Calculated properties

r²SCAN predicts that YAlPAs (R3m) (at the lattice parameters of InAlPAs) has a calculated minimum vertical band gap of 1.829 eV.
HSE06@PBE predicts that a sheet of WMoO₆ (biaxial in-plane strain ε = +4.5%) has a calculated minimum vertical band gap of 4.672 eV.
PBE0 predicts that SnPb₄SSe₄ (I4mm) has a calculated minimum vertical band gap of 0.960 eV.
GGA-PBEsol gives Cd₄TeS₃ (P4̄3m) a calculated minimum vertical band gap of 0.625 eV.
GGA-PBEsol gives SiHfO4 (Cmmm) a calculated minimum vertical band gap of 1.795 eV.
GGA-PBEsol predicts that CdZn₃Se₃Te (Cm) (ε_[010] = -2.4%, uniaxial) has a calculated minimum vertical band gap of 0.159 eV.
PBEsol0 predicts that Ge3Si5 (Amm2) (+1.5% biaxial strain in the (001) plane) has a calculated minimum vertical band gap of 1.533 eV.
GGA-PBEsol gives In₂Ga₃AlAs₆ (P1) (under biaxial strain of -2.4% in the (001) plane) (remark: doubtful: it relaxed to a cell whose proportions differ from the given one's by over 8%) a calculated minimum vertical band gap of 0.262 eV.
HSE06@PBE gives Mg₂PBr (P6̄m2) a calculated minimum vertical band gap of 1.619 eV.
PBE0@PBE predicts that Zr₃Si₃N₈ (Pm) has a calculated minimum vertical band gap of 3.823 eV.
GGA-PBE predicts that Ga3Al3As5Sb (Cm) has a calculated minimum vertical band gap of 0.404 eV.
WC predicts that gallium antimonate (GaSbO₄) (P3₁21) has a calculated minimum vertical band gap of 2.184 eV.
GW (G0W0@LDA) predicts that wurtzite GaN (P63mc) has a calculated minimum vertical band gap of 3.454 eV. When it is measured, the band gap is 3.42 eV (direct).
PBE0@PBE gives Sr₃Si₂Sb₄ (C2/c) a calculated minimum vertical band gap of 1.665 eV.
GGA-PBE gives Cd2SSe (Pm) (-1% uniaxial strain along [100]) a calculated minimum vertical band gap of 0.802 eV.
HSE06@PBE gives rhombohedral potassium niobate a calculated minimum vertical band gap of 5.174 eV.
GGA-PBE predicts that Mg₄HfN₄ (P4̄3m) has a calculated minimum vertical band gap of 2.645 eV.
r²SCAN predicts that LaYO3 (P3m1) (-1.5% biaxial strain in the (10-10) plane) has a calculated minimum vertical band gap of 4.832 eV.
HSE06@PBE predicts that Zr₂SnSiO₈ (I4̄m2) has a calculated minimum vertical band gap of 5.185 eV.
HSE06+D3(BJ)-ATM gives MgZn2Te3 (Imm2) a calculated minimum vertical band gap of 2.513 eV.
GGA-PBE predicts that monoclinic zirconium molybdate (C2/c) has a calculated minimum vertical band gap of 2.929 eV.
AM05 predicts that zirconium silicate (ZrSiO₄) (F4̄3m) has a calculated minimum vertical band gap of 5.183 eV.
optB88-vdW gives 6H-SiC (P63mc) (started as P63mc (form 2)) a calculated minimum vertical band gap of 3.464 eV. Measurements on SiC (3C, F-43m) find a smallest direct gap of 6.0 eV (298 K).
HSE06@PBE predicts that Sn₂ZrPbO₆ (P4/mmm) has a calculated minimum vertical band gap of 2.476 eV.